WC run on SnMoS2Se2 [P3m1, #156], (0001) plane strained biaxially by +0.8% finished: density of states within about 0.2 eV of the Fermi level = 0.251 states/eV per atom
PBE0@PBE run on Cd2HgZnSe4 [Cm], +2% biaxial strain in the (001) plane finished: calculated smallest direct gap = 1.259 eV
PET-OMAD-S+D3(BJ) (machine-learned potential) run on InGa7Se8 [P3m1, #156] finished: bulk modulus = 38 GPa
DFT-PBEsol run on Zr3HfO8 [Pmm2], +3% uniaxial strain along [001] finished: hole mass (harmonic mean over directions) = 1.231 m_e, energy relative to the unstrained cell = 7.943 meV/atom, uniaxial stress, positive in tension = 7.741 GPa